Computed values

amorphous oxide of Ga and Zn in the atomic ratio 2:1, mean spectrum of 8 random O atoms, defect-free, melt-quenched sample 3, broadened by 1 eV, energy scale aligned to the experimental peak of ZnO by r2SCAN with a full core hole (remark: such values missed their lab check; a learned potential made the glass) => O K-edge absorption onset at a cross section of 0.25 Mb 532.64 eV, center of gravity of the O K-edge absorption from 528 to 548 eV 538.80 eV, position of the only O K-edge absorption peak 534.9 eV
low-density amorphous InGaZnO4 (5.53 g/cm³), mean spectrum of 8 random O atoms, defect-free, melt-quenched sample 5, broadened by 1 eV, energy scale aligned to the experimental peak of ZnO by r2SCAN with half a core hole (remark: such values missed their lab check; a learned potential made the glass) => O K-edge absorption onset at a cross section of 0.25 Mb 532.13 eV, center of gravity of the O K-edge absorption from 528 to 548 eV 538.98 eV, E_peak (O K-edge XAS, peak 1 of 2) 534.8 eV, photon energy of O K-edge absorption peak 2 of 2 536.8 eV